revPBE run on rock-salt IK finished: total (electronic + ionic) dielectric constant = 7.0; vs experiment: static permittivity 5.1 (cubic)
PBE+D3 run on monoclinic La2O7Ti2 finished: total (electronic + ionic) dielectric constant = 60.0; vs experiment: static permittivity 50 (ceramic)
revPBE+D3 run on K2Mo3O10 (No. 15) finished: total (electronic + ionic) dielectric constant = 8.8; vs experiment: static permittivity 5.6 (ceramic, microwave, sintered at 520 C)
revPBE run on Bi12GeO20 (No. 197) finished: total (electronic + ionic) dielectric constant = 60.3; vs experiment: static permittivity 38 (298 K, clamped)